First-principles data

(0 1 0) SrHN surface (space group Pnma), film 5.8 angstroms in thickness by vdW-DF-cx -> IP 2.86 eV
AlZn4Ti5 (space group P4/mmm) by hybrid DFT (HSE06) (remark: doubtful) -> magnetic moment per atom 0.48 μ_B/atom
(11-20) OsRuSrO6 surface (space group P312), film 5.3 angstroms in thickness by DFT (PBEsol) -> magnetic moment per atom 0.00 μ_B/atom
AlMoWTi (space group F-43m), neutral vacant W site, 32-atom supercell, referenced to the pure elements by optB86b-vdW (remark: doubtful: it includes the strain energy of another functional's geometry) -> defect formation energy 1.70 eV
Mg2AgGaSeS3 (space group Cm) by DFT (PBEsol) -> E_form -0.93 eV per atom
InSbSe2 (space group R-3m) by DFT (r2SCAN) -> a 4.201 Å, lattice parameter c 21.44 Å
MnMgCs2F6 (space group P4/mmm) by DFT (r2SCAN) -> magnetic moment per atom 0.50 μ_B/atom
BeAs2 (space group P21/c), neutral interstitial As, 48-atom simulation cell by DFT (PBEsol) -> total magnetic moment per cell 1 μB, largest on-site spin moment 0.219 μB
(0 0 1) PtEuGe surface (space group P213), film 12.9 angstroms in thickness by DFT (r2SCAN) -> magnetic moment per atom 2.34 μ_B/atom
(11-20) AgPdPt2Mg4 surface (space group R-3m), film 9.0 angstroms in thickness by DFT (r2SCAN) -> surface formation energy 1.17 J m-2
Co2MgP2 (space group Fmmm) by MACE-MPA-0 (machine-learned potential) -> atomic volume 12.7 Å³/atom
Cu3Na3P2Se2S6 (space group P1) by DFT (r2SCAN) -> electron effective mass 0.33 mₑ